The reaction O-H* + Hf(MeCp)2Me(OMe) → O-Hf(MeCp)2(OMe)* + CH4 (Hf(MeCp)2Me(OMe) = methoxo(methyl)bis(methylcyclopentadienyl)hafnium) at a full inhibitor layer of trimethoxy(propyl)silane (bound by Si(nPr)(OMe)3 + H* → SiC5H13O2* + CH4O; 2.8 per nm²), less one molecule per cell, on amorphous SiO2 with 4.1 OH/nm² (1.45 nm² supercell, gas pressure 10 Pa) was studied in transition-state theory on ωB97M-V//r²SCAN+rVV10 (remark: not checked against measurements; a spectator ligand has slipped on or left its metal; an unconfirmed saddle; one patch of a glass that a learned potential made; the separated products may be too high; the slab has a lower form; with estimated vibrations), where its log10 of the site-normalised net rate (s⁻¹) at 150 °C, parallel reactions not considered equals -4.7, its log10 of the site-normalised net rate (s⁻¹) at 250 °C, parallel reactions not considered equals -4.4 and its log10 of the site-normalised net rate (s⁻¹) at 350 °C, parallel reactions not considered equals -4.1.